Computed values

1. Mg2CdZnTe4 [I-42m], neutral missing Cd atom: r²SCAN+rVV10 change in net magnetic moment per vacancy 1.94 Bohr magnetons
2. chalcopyrite CuAlSe2 [I-42d], neutral Se vacancy: r²SCAN change in net magnetic moment per vacancy 0.00 Bohr magnetons
3. Y4SeS3 [P63/mmc], neutral Y vacancy: r²SCAN change in net magnetic moment per vacancy 0.00 Bohr magnetons
4. ZnSc2O4 spinel, neutral missing O atom: r²SCAN change in net magnetic moment per vacancy 0.00 Bohr magnetons
5. CaAgGe [C2/m], neutral missing Ca atom: r²SCAN change in net magnetic moment per vacancy 0.00 Bohr magnetons
6. CdZn4Se5 [I-4], neutral Se vacancy: r²SCAN+rVV10 change in net magnetic moment per vacancy 0.00 Bohr magnetons
7. Mg4CdSe5 [Cmc21], neutral Se vacancy: r²SCAN+rVV10 change in net magnetic moment per vacancy 0.00 Bohr magnetons
8. Y2SiS [Cmcm], neutral missing S atom: r²SCAN change in net magnetic moment per vacancy 0.00 Bohr magnetons
9. 6H-Ba3InRu2O9, neutral missing O atom: r²SCAN change in net magnetic moment per vacancy 0.87 Bohr magnetons
10. Ir3Al5 [C2/c], neutral missing Ir atom: r²SCAN change in net magnetic moment per vacancy 0.00 Bohr magnetons
11. LaSiTe3 [P2_1/c], neutral missing Si atom: r²SCAN+rVV10 change in net magnetic moment per vacancy 0.00 Bohr magnetons
12. YSb3Te6 [P2_1/m], neutral missing Sb atom: r²SCAN+rVV10 change in net magnetic moment per vacancy 0.00 Bohr magnetons
13. Ti4Co4Ge7 [I4/mmm], neutral missing Ti atom: PBEsol change in net magnetic moment per vacancy 0.00 Bohr magnetons
14. WMnPt6 [P4/mmm], neutral missing Pt atom: r²SCAN change in net magnetic moment per vacancy 0.13 Bohr magnetons
15. Co2FeSi [Fm-3m], neutral Fe vacancy: r²SCAN change in net magnetic moment per vacancy -7.59 Bohr magnetons
16. Ni3CoO6 [R-3], neutral missing O atom: r²SCAN change in net magnetic moment per vacancy 0.00 Bohr magnetons
17. Ca4Al6O12S [I-43m], neutral Al vacancy: r²SCAN change in net magnetic moment per vacancy 1 Bohr magnetons
18. CuAlOSe [P21/c], neutral Cu vacancy: r²SCAN change in net magnetic moment per vacancy 0.00 Bohr magnetons
19. Mg2Pt3Sn2 [R3m], neutral missing Mg atom: r²SCAN change in net magnetic moment per vacancy 0.00 Bohr magnetons
20. HfSe5 [Cmcm], neutral Hf vacancy: r²SCAN+rVV10 change in net magnetic moment per vacancy 0.38 Bohr magnetons
21. Tb2FeRuSi2 [P-4m2], neutral missing Fe atom: r²SCAN+rVV10 (remark: 4f moments left out) change in net magnetic moment per vacancy -2 Bohr magnetons
22. Ca2ZrSi4O12 [P21/m], neutral Si vacancy: r²SCAN change in net magnetic moment per vacancy 0.00 Bohr magnetons
23. AcPt2In [P6_3/mmc], neutral missing Pt atom: r²SCAN change in net magnetic moment per vacancy 0.00 Bohr magnetons
24. alpha-quartz SiO2 [P3221], neutral O vacancy: r²SCAN change in net magnetic moment per vacancy 0.00 Bohr magnetons